GGA-PBEsol predicts that VPO5 (P42/mbc) (+2% uniaxial strain along [001]) has a softest optical mode frequency at q = 0 (negative if unstable) of 36.77 cm-1, an average electronic part of the relative permittivity of 4.120, a polarization-averaged long-wavelength refractive index of 2.030 and a birefringence (n_e − n_o) of 0.199.
MACE-MPA-0 (machine-learned potential) gives CeNiAlGa3 (Cmcm) a softest optical mode frequency at q = 0 (negative if unstable) of 77.30 cm-1.
PET-OMat-S (machine-learned potential) predicts that Fe4IrRhSi2 (P-4m2) has a softest optical mode frequency at q = 0 (negative if unstable) of 104.4 cm-1.
MACE-MPA-0 (machine-learned potential) gives InAl2Sb3 (Imm2, No. 44) a softest optical mode frequency at q = 0 (negative if unstable) of 52.06 cm-1.
PET-OMAD-S (machine-learned potential) predicts that Re2Ag (Fmmm, No. 69) has a softest optical mode frequency at q = 0 (negative if unstable) of -62.00 cm-1.
MACE-MPA-0 (machine-learned potential) predicts that Tl6OSe2 (P-3m1, No. 164) has a softest optical mode frequency at q = 0 (negative if unstable) of -27.66 cm-1.
MACE-MPA-0 (machine-learned potential) gives LiSiNO (Pmmn) a softest optical mode frequency at q = 0 (negative if unstable) of 217.1 cm-1.
GGA-PBEsol gives BeCdSe2 (I-42d, No. 122) a softest optical mode frequency at q = 0 (negative if unstable) of 58.53 cm-1, an average electronic part of the relative permittivity of 6.975 and a polarization-averaged long-wavelength refractive index of 2.641.
r²SCAN gives Co6CdHg2Si3 (Cmmm) a softest optical mode frequency at q = 0 (negative if unstable) of 78.12 cm-1.
PET-OMat-S (machine-learned potential) predicts that NiCoSn4 (I422, No. 97) has a softest optical mode frequency at q = 0 (negative if unstable) of 93.25 cm-1.
HSE gives Ni4IrCu2 (C2/m, No. 12) a softest optical mode frequency at q = 0 (negative if unstable) of 106.4 cm-1.
PET-OMat-S (machine-learned potential) gives Al6N2P3As (Cm) a softest optical mode frequency at q = 0 (negative if unstable) of 111.4 cm-1.
GGA-PBEsol predicts that Y4CoCuPd (P2/m, No. 10) has a softest optical mode frequency at q = 0 (negative if unstable) of 41.26 cm-1.
rev-vdW-DF2 gives PoSbBr (P3m1) a softest optical mode frequency at q = 0 (negative if unstable) of 68.01 cm-1.
GGA-PBEsol predicts that ordered In0.5AlGa0.5AsBi (Cm, No. 8) has a softest optical mode frequency at q = 0 (negative if unstable) of 24.27 cm-1, a reflectance (589 nm) of 45.11 %, a refractive index at 589 nm of 4.520, an optical extinction coefficient at a wavelength of 589 nm of 1.571, a refractive index at 193 nm of 0.852 and an optical extinction coefficient at a wavelength of 193 nm of 2.245.
PET-MAD-S 1.6 (machine-learned potential) gives Cs2K2HgSb2 (R-3m, No. 166) a softest optical mode frequency at q = 0 (negative if unstable) of 15.94 cm-1.